TM predicts that Hg2SeTe [#24] (remark: doubtful: it includes the strain energy of another functional's geometry) has a relative energy vs. the P-4m2 ordering with 33% heteroatomic pairs of -3.057 meV atom⁻¹.